| compound | space group | case | theory | remark | surface energy [J/m²] | expt. |
|---|---|---|---|---|---|---|
| NaCuTe | P4/nmm | (111) surface | r2SCAN+rVV10 | - | 0.38 | - |
| willemite-II N$_4$Si$_3$ | - | (110)-oriented surface | DFT (r2SCAN) | - | 2.78 | N4Si3 (phase not stated): mean surface energy 1.8 J/m² (powder, clean, not oxidised) |
| Bi2RuO6 | C2/c | (001) surface | DFT (r2SCAN) | perhaps lowered by a distortion | 0.89 | - |
| RaCdO2 | I4/mcm | (213) surface | DFT (r2SCAN) | perhaps lowered by a distortion | 0.65 | - |
| tetragonal B$_2$NbW | I4$_1$md | (114)-oriented surface | DFT (r2SCAN) | - | 3.20 | - |
| rhombohedral Co$_3$Si$_5$ | R$\bar{3}$m | (10$\bar{1}$1)-oriented surface, no spin | DFT (r2SCAN) | - | 1.74 | - |
| trigonal Ag$_6$KLaO$_{12}$SbSc$_3$ | P312 | (2$\bar{1}$$\bar{1}$2)-oriented surface | DFT (r2SCAN) | - | 0.84 | - |
| monoclinic BaCs$_2$O$_8$Te$_2$ | Cm | (11$\bar{2}$)-oriented surface | DFT (r2SCAN) | - | 0.26 | - |
| rhombohedral ordered CdCr$_2$Te$_{0.5}$S$_{3.5}$ | R3m | (11$\bar{2}$0)-oriented surface | DFT (r2SCAN) | - | 1.03 | - |
| rhombohedral Co$_3$GeMn$_2$ | R$\bar{3}$m | (10$\bar{1}$7)-oriented surface | DFT (r2SCAN) | - | 1.95 | - |
| tetragonal Ni$_4$Pd | I4/mmm | (107)-oriented surface | r2SCAN+rVV10 | - | 2.28 | - |
| trigonal GaSn$_2$V$_9$ | P$\bar{3}$c1 | (10$\bar{1}$2)-oriented surface | DFT (r2SCAN) | - | 2.09 | - |